DFT results

At the PBEsol level, a neutral Cd vacancy in Na6CdGe2 [C2/m] (36-atom cell) shows a density of states within about 0.4 eV of the Fermi energy of 0.333 states/eV per atom.
According to rVV10, the (100) surface of orthorhombic antimony oxysulfide (Sb2OS2) [Cmc21] (3.9 Å thick film) (remark: doubtful: it includes the strain energy of another functional's geometry) has a specific surface energy of 0.32 J/m^2.
According to r2SCAN, the (110) surface of ScAu [Pm-3m] (14.2 Å film) has a density of states within about 0.2 eV of the Fermi energy of 0.788 states/eV per atom.
At the PBEsol level, Al replacing Ga (site 2 of 3) in orthorhombic Ca2Pd3AuGa4 [C222] (1 of 12 replaced) (remark: doubtful: the cells may differ in a second way, such as a distortion that only some of them made, so their differences needn't come from the stated change) shows a density of states within about 0.4 eV of the Fermi energy of 0.476 states/eV per atom.
At the PBEsol level, the (001) surface of FeB4 [Pnnm] (9.0 Å film) shows a magnetic moment per atom of 0.06 Bohr magnetons per atom.
According to HSE06, tetragonal TaCu2Al [P4/mmm] has a density of states within about 0.4 eV of the Fermi energy of 0.383 states/eV per atom.
At the r2SCAN+rVV10 level, Nb replacing Cr in monoclinic RbGaCr2O8 [C2/m] (1 of 6 replaced) shows a total spin moment per cell of 1 μB and a maximum site-projected spin moment of 0.725 μB.
At the r2SCAN level, Rb2NaRhCl6 [P-3m1] shows an average volume per atom of 28.0 Å^3/atom.
At the HSE06 level, a neutral Al vacancy (14-fold site) in CaNi4Al8 [C2/m] (26-atom cell) shows a density of states within about 0.4 eV of the Fermi energy of 0.280 states/eV per atom.
According to HSE06, the (001) surface of CaCrO3 [Pnma] (5.2 Å film) (remark: not the ground state; doubtful: it includes the strain energy of another functional's geometry) has a specific surface energy of 0.94 J/m^2.
According to r2SCAN+D3(BJ)-ATM+SOC, the (101) surface of tetragonal ZrTa2Si2 [P4/mbm] (9.3 Å thick film) has a density of states within about 0.2 eV of the Fermi energy of 0.552 states/eV per atom.
At the r2SCAN level, Lu replacing La in rhombohedral LiLa2FeO6 [R-3] (doped with 12.5% lutetium) (remark: not the ground state) shows a computed largest energy gap near the Fermi level of 1.260 eV and a computed gap between the highest occupied and lowest unoccupied levels of 1.260 eV.
At the PBEsol level, the (110) surface of tetragonal Zr2NbAu [P4/mmm] (4.8 Å thick film) (remark: doubtful) shows a density of states within about 0.2 eV of the Fermi energy of 1.111 states/eV per atom.
At the PBEsol level, S replacing Se in hexagonal Hf4SnC2Se [P-6m2] (1 of 4 replaced) shows a substitution energy E_sub of -0.71 eV.
According to r2SCAN, the (010) surface of CdZn3S4 [Cm] (3.9 Å film) has an electron affinity (EA) of 3.18 eV.
According to PET-OMat-S (machine-learned potential), the (101) surface of tetragonal Zr2TiGa2 [P4/mbm] (9.9 Å thick film) has a specific surface energy of 1.80 J/m^2.